Simulation summary

- Pd3Pt3In2 in Pmmm: r2SCAN meta-GGA worst-axis ρ0λ 12.5 ×10⁻¹⁶ Ω m²
- YZrAg in Cmcm: r2SCAN meta-GGA shortest Zr–Ag distance 2.95 Å, shortest Y–Ag distance 3.09 Å
- In3Al2F9 in R-3c: r2SCAN meta-GGA In 5s PDOS per atom integrated over occupied states 1.8, normalized first moment of the occupied In 5s projected density of states about the VBM -0.96 eV, In 5p PDOS per atom integrated over occupied states 0.4, normalized first moment of the occupied In 5p projected density of states about the VBM -3.70 eV, Al 3p PDOS per atom integrated over occupied states 0.5, normalized first moment of the occupied Al 3p projected density of states about the VBM -5.33 eV
- ScTi2Mo in P4/mmm: r2SCAN meta-GGA ΔEf 0.0 eV/atom